Computed values

ZnAl4 (space group I4/m, tetragonal), spin-orbit: if heavy by r²SCAN => phonon-limited resistivity at 300 K along the best direction in r2SCAN, with any correction for spin-orbit coupling 2.80 μΩ cm, ratio of the highest to the lowest resistivity by direction in r2SCAN, with any correction for spin-orbit coupling 1.14, phonon-limited resistivity at 77 K by Ziman's formula in r2SCAN, with any correction for spin-orbit coupling 0.37 μΩ cm, rise of the phonon-limited resistivity with temperature at 300 K in r2SCAN, with any correction for spin-orbit coupling 0.385 % per K, Drude lifetime of the electrons at 300 K in r2SCAN, with any correction for spin-orbit coupling 11.7 fs, plasma energy in r2SCAN, with any correction for spin-orbit coupling 11.68 eV
Cs3MgTiBr9 (space group P6322, hexagonal) by r²SCAN => electronic permittivity by r2SCAN 3.40
Sn4PS2Cl (space group C2) by r2SCAN+rVV10 => shear modulus 14 GPa, Young's modulus 36 GPa
Li6Cd5SnSb4 (space group I-4, tetragonal) by r2SCAN+rVV10 => energy of formation -0.43 eV/atom
Cu2In6O5Br5 (space group Immm) by r2SCAN, for the best-conducting or the mean polarisation => energy of the lowest plasmon for the best-conducting or the mean polarisation 1.67 eV
Cs3KSnO4 (space group Cc) by r²SCAN => density 4.68 g/cm³, energy above competing phases 5 meV/atom, cohesive energy 3.59 eV/atom
La2PbSe (space group P4/mmm, tetragonal) by r2SCAN+rVV10 => net moment 0.00 μB/atom
HoCuAsO (space group P4/nmm) by r²SCAN => density 8.27 g/cm³, energy above competing phases 22 meV/atom, states at Fermi level 0.42 per eV per atom
FePtSb6 (001) (space group C2/m, monoclinic), spin-restricted by r²SCAN (remark: may be polar) => surface energy 0.89 J/m2
VO(AsO4) (space group P4/n, tetragonal) by HSE06 => calculated band gap 3.59 eV
Y2ZrNb2B10 (10-13) (space group P6mm, hexagonal) by r²SCAN => surface energy 2.99 J/m2
GaTeBr (space group Cmc21, orthorhombic) by HSE06+D3 => calculated band gap 2.92 eV